r2SCAN+D4 predicts that C18H10Cl2O2S2 (space group #2) (remark: doubtful) has a conduction-band effective mass of 5.63 m_0. TPSS predicts that C10H24Cu2N4O8 (space group #2) (remark: not the ground state; doubtful) has a conduction-band effective mass of 3.95 m_0. LDA predicts that Rb3PoF (space group #221) has a conduction-band effective mass of 0.18 m_0. r²SCAN gives Cu6SnMoS8 (space group #216) (at 6 gigapascals) a conduction-band effective mass of 2.42 m_0. r²SCAN gives Pb3SnMgTe5 (space group R3m) (-2% uniaxial strain along [11-20]) a conduction-band effective mass of 0.17 m_0. r2SCAN+rVV10 predicts that stannous oxide (space group #29) (under uniaxial strain of +3% in the [100] direction, other dimensions fixed) (remark: doubtful) has a conduction-band effective mass of 0.54 m_0. HLE16 predicts that Al2B2N3As (space group Imm2) has a conduction-band effective mass of 0.61 m_0. PBEsol predicts that fergusonite lutetium orthoniobate (under uniaxial strain of +2% in the [010] direction, other dimensions fixed) (remark: doubtful) has a conduction-band effective mass of 1.57 m_0. r2SCAN+D3(BJ) predicts that α-beryllium dichloride has a conduction-band effective mass of 0.61 m_0. mBJ predicts that Ag2SbOF5 (space group Imm2) has a conduction-band effective mass of 1.04 m_0. HSE06 predicts that ordered Cs0.5Rb0.5AuS0.5Se0.5 (space group #38) has a conduction-band effective mass of 0.33 m_0. r²SCAN gives α-quartz germanium oxide (+1.5% strain applied along the [1-100] axis) a conduction-band effective mass of 0.41 m_0. LDA gives SnPt3S8 (space group C2/m) (+2.4% biaxial strain in the (100) plane, other dimensions held) a conduction-band effective mass of 0.41 m_0. r2SCAN+D3(BJ)-ATM gives C5H10N10O2 (space group #2) (at 2 gigapascals) (remark: doubtful) a conduction-band effective mass of 4.78 m_0. MGGAC gives C18H16Cl2N4O2Se2 (space group #2) (remark: doubtful) a conduction-band effective mass of 2.51 m_0. r2SCAN+D3(BJ) gives C2Cl4N3P (space group Cmcm) (-0.5% biaxial strain in the (001) plane) (remark: doubtful) a conduction-band effective mass of 4.31 m_0. TM predicts that scheelite-type zirconium orthogermanate (-1.5% (001) biaxial strain) has a conduction-band effective mass of 1.05 m_0. HSE06 gives wurtzite CdTe (space group P63mc) (+1.2% shear strain between [11-20] and [1-100]) a conduction-band effective mass of 0.10 m_0. In experiments on unstrained CdTe (zincblende, F-43m), the electron mass is 0.11 m_e (300 K). GLLB-SC gives PbZnSSe (space group #186) a conduction-band effective mass of 0.46 m_0. PBEsol gives LiBi4Ta3O14 (space group #15) (remark: doubtful) a conduction-band effective mass of 1.28 m_0. LDA gives K2Ga2As3 (space group #14) (+2.25% strain applied along the [100] axis) a conduction-band effective mass of 0.12 m_0. r²SCAN gives Ca4ZnS5 (space group R-3m) (on the lattice of Ca4ZnSe5) a conduction-band effective mass of 0.43 m_0. r²SCAN gives CaSi4O4 (space group #141) a conduction-band effective mass of 1.07 m_0. r2SCAN+D3(BJ) gives PAt3 (space group #148) (+1.5% biaxial strain in (0001), no Poisson relaxation) a conduction-band effective mass of 0.55 m_0. r2SCAN+SOC predicts that Na2ThAs2 (space group P-3m1) has a conduction-band effective mass of 0.64 m_0. r²SCAN predicts that ordered PbS0.2Se0.8 (space group #71) (remark: doubtful) has a conduction-band effective mass of 0.16 m_0. rVV10 gives CSe2 (space group P42/mnm) (remark: doubtful) a conduction-band effective mass of 0.82 m_0. WC predicts that Sr2AgO2I (space group #166) has a conduction-band effective mass of 0.55 m_0. LDA gives yttrium(III) bromide (space group #176) (with the lattice vectors of CeBr3) a conduction-band effective mass of 1.32 m_0. LDA predicts that LiBrF6 (space group #166) (remark: doubtful) has a conduction-band effective mass of 2.25 m_0. SCAN+rVV10 predicts that LiTiIrSi (space group #216) has a conduction-band effective mass of 0.69 m_0. r²SCAN predicts that Mg2Nb2O7 (space group #12) has a conduction-band effective mass of 1.98 m_0.